Computed values

Compound & System & Theory & Remark & Result \\
\hline
gas-phase dissociation Al(OMe)3⁻ → Al(OMe)2 + OCH3⁻ & - & ωB97M-V//ωB97X-D3(BJ) & not checked against measurements; the ion is at best metastable & energy change on dissociation at 0 K 3.44 eV \\
AlN in the NaCl (B1) structure containing 25% zinc and 25% zirconium on the metal sites & no applied stress, one SQS realization with cell contents Al24Zn12Zr12N48 & LDA & the same calculation in r2SCAN+rVV10 missed its lab check & energy above the wurtzite phase 143.7 meV per formula unit \\
amorphous InGaZnO_x (In/Ga/Zn molar ratio 10/1/1) & O atom (bonded to 3 In and 1 Zn; 3.64 Å from the defect) at interstitial H (charge -1; as a hydroxyl; nearest metals In at 2.6 Å, Ga at 2.7 Å, In at 2.7 Å, In at 3.1 Å and Zn at 3.2 Å) & r2SCAN & such values missed their lab check; a learned potential made the glass; metals trap two of the electrons, and in HSE06 such forms are almost never as stable as charge +1; includes a lasting rearrangement of the glass; the sign means little, as η is near 1 & ¹⁷O C_Q -2.09 MHz; EFG tensor asymmetry 0.97 \\
gaseous GeF3 & - & PBE0-D3(BJ) & - & Ge-F internuclear separation (center-ligand) 1.717 Å; IAO partial charge of the central Ge atom 1.53 e; QTAIM charge on the central Ge 2.05 e \\